Computed values

RPBE against the same mixture run on BeCaGe in P4/nmm, no. 129, compare: mixture finished: energy in RPBE above the mixture of its competing phases = 77 meV per atom
r²SCAN+rVV10, averaged at 300 K run on LiSbS2 in Pna2_1, no. 33 finished: mean hole mass = 0.17 mₑ
r²SCAN+D4 run on GaAgCl4 in P-42c, no. 112 finished: volume = 28.2 Å³ per atom
DFT-r2SCAN run on MgLiSb in P6_3mc, no. 186 finished: density = 3.47 g/cm³, energy above competing phases = 77 meV/atom, cohesive energy = 2.57 eV/atom
DFT-HSE06 run on ZnNaP in P4/nmm, no. 129 finished: electronic permittivity = 7.63, lowest optical vibration at Γ = 120 cm⁻¹, highest vibration at Γ, with the longitudinal shift = 325 cm⁻¹
r²SCAN+rVV10 run on NbMo2Ga in P42/mmc finished: formation energy = -0.23 eV per atom
DFT-r2SCAN run on Ca3K2Si3O10 in C2/c, no. 15 finished: static dielectric constant = 10.0
r²SCAN+rVV10 run on Bi2Pt2Ba in P4/nmm, no. 129 finished: volume = 26.1 Å³ per atom